{"compound": "Ti2MoAs5", "space_group": "Cm", "method": "r2SCAN+rVV10", "ρ [g/cm3]": 6.73, "decomposition energy ΔEd (compound minus competing phases) [meV atom⁻¹]": 98, "cohesive energy (E_coh) [eV per atom]": 4.47, "total DOS at the Fermi energy [per eV per atom]": 0.07}
{"compound": "W6Co7", "space_group": "R-3m, No. 166", "method": "r²SCAN", "ρ [g/cm3]": 15.12, "decomposition energy ΔEd (compound minus competing phases) [meV atom⁻¹]": 95, "cohesive energy (E_coh) [eV per atom]": 6.13, "total DOS at the Fermi energy [per eV per atom]": 0.76}
{"compound": "MnRhO2(SeO3)", "space_group": "Pna21, No. 33", "method": "r2SCAN+U+rVV10", "ρ [g/cm3]": 5.85, "decomposition energy ΔEd (compound minus competing phases) [meV atom⁻¹]": 35}
{"compound": "Ba2HfOS3", "space_group": "C2/m, No. 12", "method": "r²SCAN", "ρ [g/cm3]": 5.47, "decomposition energy ΔEd (compound minus competing phases) [meV atom⁻¹]": 0, "cohesive energy (E_coh) [eV per atom]": 5.80}
{"compound": "Sc2VON2", "space_group": "P-3m1", "method": "r²SCAN", "ρ [g/cm3]": 4.85, "decomposition energy ΔEd (compound minus competing phases) [meV atom⁻¹]": 52, "cohesive energy (E_coh) [eV per atom]": 6.50}
{"compound": "Cu3AsP", "space_group": "P-3m1, No. 164", "method": "r2SCAN+rVV10", "ρ [g/cm3]": 6.59, "decomposition energy ΔEd (compound minus competing phases) [meV atom⁻¹]": 11, "cohesive energy (E_coh) [eV per atom]": 3.86, "total DOS at the Fermi energy [per eV per atom]": 0.36}
{"compound": "Ta2Co3Ni", "space_group": "R-3m, No. 166", "method": "r²SCAN", "ρ [g/cm3]": 12.89, "decomposition energy ΔEd (compound minus competing phases) [meV atom⁻¹]": 64, "cohesive energy (E_coh) [eV per atom]": 5.93, "total DOS at the Fermi energy [per eV per atom]": 0.90}
{"compound": "griceite (LiF)", "measured": "density 2.64 g/cm³ (cubic, 298 K), cohesive energy 4.35 eV per atom (single crystal)", "method": "r²SCAN", "ρ [g/cm3]": 2.71, "decomposition energy ΔEd (compound minus competing phases) [meV atom⁻¹]": -764, "cohesive energy (E_coh) [eV per atom]": 4.40}